{"formula": "atomic fluorine on clean a-Al2O3", "case": "coverage of 0.90 nm⁻²", "xc": "rev-vdW-DF2//r2SCAN+rVV10", "remark": "not checked against measurements; one small patch, and a learned potential made the glass; a bond of the surface opens", "adsorption energy (negative if bound) [eV]": -3.42, "adsorption energy (against half a free F2 molecule) [eV]": -2.24}
{"formula": "reaction W(N(CH3)2)2* → W(CH3NCH2)(N(CH3)2)* + H* on Si-terminated tetragonal WSi2(112)", "xc": "rev-vdW-DF2", "remark": "this method puts whole depositions too far uphill", "reaction energy (each species adsorbed separately) [eV]": -0.29}
{"formula": "amorphous oxide of In and Zn in the atomic ratio 5:1", "case": "O atom (bonded to 3 In; to 4 In without the defect; 2.68 Å from the defect) at interstitial H (charge -1; as a hydroxyl; nearest metals In at 2.4 Å, In at 2.7 Å, In at 2.7 Å, In at 2.7 Å and In at 2.8 Å)", "xc": "HSE06 on r2SCAN geometries", "remark": "such values missed their lab check; a learned potential made the glass; it may ionize in a larger cell; metals trap two of the electrons, and in HSE06 such forms are almost never as stable as charge +1", "quadrupole coupling C_Q of ¹⁷O [MHz]": 4.38}
{"formula": "amorphous oxide of Ga and Zn in the atomic ratio 5:1", "case": "Ga atom (neighbours O at 1.87, 1.91, 1.96 and 2.02 Å; H at 1.75 Å; nearest metal Ga at 2.95 Å; 1.75 Å from the defect) at an O vacancy holding one H (charge 0; as H on metal; the missing O was bonded to 3 Ga; nearest metals Ga at 1.3 Å, Ga at 1.7 Å, Ga at 2.8 Å, Ga at 3.3 Å and Ga at 3.5 Å)", "xc": "LAK on r2SCAN geometries", "remark": "a learned potential made the glass; this form is never the stable one in HSE06", "net s spin on the atom (in its PAW sphere) [electrons]": 0.041, "net p spin on the atom (in its PAW sphere) [electrons]": 0.042, "net d spin on the atom (in its PAW sphere) [electrons]": 0.009}